DFT results

Formula & Symmetry & Case & Theory & Remark & Result \\
\hline
TiMoP2 & Imm2 & (010) surface, 9.9 Å film & DFT-PBE & - & density of states within about 0.2 eV of the Fermi level 0.529 states/eV per atom \\
ordered NiGe$_{0.5}$Si$_{0.5}$(010) surface & P2$_1$/m, no. 11 & 3.4 Å thick & DFT-PBEsol & doubtful: the k-mesh, or the interpolation on it, may be too coarse & density of states within about 0.2 eV of the Fermi level 0.612 states/eV per atom \\
WGeSi & I4mm & (100) surface, 6.5 Å film & optB88-vdW & - & density of states within about 0.2 eV of the Fermi level 0.740 states/eV per atom \\
CsCl-type ruthenium monosilicide & - & - & DFT-PBE & doubtful & density of states within about 0.2 eV of the Fermi level 0.116 states/eV per atom \\
TiTaSiGe & Pmn21 & - & revPBE & - & density of states within about 0.2 eV of the Fermi level 0.622 states/eV per atom \\
ε-Ti2N & P42/mnm & (001) surface, 7.5 Å film & DFT-PBE & - & density of states within about 0.2 eV of the Fermi level 0.942 states/eV per atom \\
TiMoN(110) surface & I4$_1$md, no. 109 & 5.9 Å thick & DFT-PBEsol & - & density of states within about 0.2 eV of the Fermi level 0.955 states/eV per atom \\
PtSeTe(11$\bar{2}$0) surface & P3m1, no. 156 & 9.8 Å thick & DFT-PBE & - & density of states within about 0.2 eV of the Fermi level 0.383 states/eV per atom \\
TiW4 & C2/m & - & DFT-r2SCAN & - & density of states within about 0.2 eV of the Fermi level 0.607 states/eV per atom \\
NiFe(100) surface & C2/m, no. 12 & 4.1 Å thick & DFT-PBE & - & density of states within about 0.2 eV of the Fermi level 1.167 states/eV per atom; spin polarisation near the Fermi level -70.32 % \\
SrHfTe$_6$ & Amm2, no. 38 & nanosheet, 1-layer slab & LDA+SOC & - & density of states within about 0.2 eV of the Fermi level 0.370 states/eV per atom \\
AuCu3Sn4 & C2/m & (010) surface, 10.5 Å film & RPBE & - & density of states within about 0.2 eV of the Fermi level 0.336 states/eV per atom \\